DFT results

Compound & Symmetry & Theory & Volume [Å³ per atom] \\
\hline
ordered Ge$_{0.5}$Si$_{2.5}$C & Pmm2 & HSE06 hybrid DFT & 14.8 \\